Simulation summary

- S3Te2 in C2: r2SCAN+rVV10 net spin moment 0.00 μ_B/atom